{"compound": "gaseous MnCp(CO)(CNMe)", "system": "name: carbonyl(cyclopentadienyl)(methyl isocyanide)manganese", "method": "ωB97X-D3(BJ)", "remark": "a ground state's spin is unsure", "Hirshfeld charge on the Mn atom [e]": 0.06, "Hirshfeld charge on the cyclopentadienyl ligand [e]": -0.08, "Hirshfeld charge on the carbonyl ligand [e]": -0.15, "Hirshfeld charge on the methyl isocyanide ligand [e]": 0.16, "Hirshfeld spin population on the Mn atom": 1.92, "Hirshfeld spin population on the cyclopentadienyl ligand": 0.06}